Simulation summary

Q: What does DFT (PBE) give for substitutional Bi on the Sb site (Bi_Sb) in schafarzikite-type NiSb₂O₄ (on 1 of 8 sublattice sites) (remark: not the ground state; doubtful: it includes the strain energy of another functional's geometry)?
A: The substitution energy is 0.41 eV.

Task: estimate the PBE+D3(BJ) result for Bi substituting for S in Li2S in Immm (under +3.6% of biaxial strain in the (110) plane, 1 in 8) (remark: doubtful: it includes the strain energy of another functional's geometry).
Answer: substitution energy 4.44 eV

Task: estimate the SCAN result for substitutional As on the Ge site (As_Ge) in GeSi₅ in P-1 (on 1 of 4 sublattice sites) (remark: doubtful: it includes the strain energy of another functional's geometry).
Answer: substitution energy 0.39 eV

Task: estimate the PBE+D3(BJ) result for substitutional Sb on the Se site (Sb_Se) (site 3 of 4) in Hf₂ZrS₂Se₄ in P3m1 (on 1 of 16 sublattice sites).
Answer: substitution energy 2.39 eV

Task: estimate the PET-OMAD-S (machine-learned potential) result for Pt substituting for Li (site 1 of 2) in Li2NbOsO6 in R3 (1 in 8).
Answer: substitution energy 5.60 eV

Q: What does PBE+D3(BJ) give for substitutional Br on the I site (Br_I) in SbSI in Pnma (on 1 of 8 sublattice sites)?
A: The substitution energy is -0.21 eV.

Q: What does DFT (PBEsol) give for Sr substituting for Ac in Ac2ZnPb in Fm-3m (1 in 16)?
A: The substitution energy is -0.10 eV.

Q: What does DFT (PBE) give for substitutional H on the O site (H_O) in ZnCr₂O₄ in I4₁/amd (on 1 of 16 sublattice sites)?
A: The substitution energy is 4.60 eV.

Q: What does DFT (r2SCAN) give for substitutional Cl on the S site (Cl_S) (site 3 of 3) in monoclinic Ga₂S₃ in Cc (on 1 of 18 sublattice sites)?
A: The substitution energy is 0.96 eV.

Task: estimate the MACE-MPA-0 (machine-learned potential) result for substitutional Ga on the Si site (Ga_Si) in sinoite (Si₂N₂O) (on 1 of 12 sublattice sites).
Answer: substitution energy 2.59 eV

Q: What does DFT (PBE) give for substitutional In on the Pb site (In_Pb) (next to 6 Te) in Pb₂MgSeTe₂ in P3m1 (on 1 of 8 sublattice sites) (remark: doubtful: it includes the strain energy of another functional's geometry)?
A: The substitution energy is 0.46 eV.

Q: What does PBE+D3(BJ) give for substitutional Sn on the In site (Sn_In) in InGa₃Se₂S₂ in P3m1 (on 1 of 4 sublattice sites)?
A: The substitution energy is 1.23 eV.

Task: estimate the SevenNet-0 (machine-learned potential) result for Cd substituting for Li in LiAgCl2 in C2/m (1 in 8).
Answer: substitution energy 1.78 eV

Q: What does PET-OMAD-S (machine-learned potential) give for substitutional Si on the B site (Si_B) in BAl₃P₂As₂ in P3m1 (on 1 of 4 sublattice sites)?
A: The substitution energy is -1.02 eV.

Q: What does PET-OMat-S (machine-learned potential) give for substitutional Ge on the Si site (Ge_Si) in ZrBeSi in P6₃/mmc (on 1 of 8 sublattice sites)?
A: The substitution energy is 0.28 eV.

Task: estimate the DFT-LDA result for substitutional P on the Se site (P_Se) (site 3 of 7) in Mo₄SSe₇ in P3m1 (on 1 of 21 sublattice sites) (remark: doubtful: it includes the strain energy of another functional's geometry).
Answer: substitution energy 1.14 eV